With r2SCAN+D3(BJ), we obtain for a neutral vacant selenium site in 2H-niobium diselenide (24-atom cell, Nb-rich) an E_f of 0.85 eV.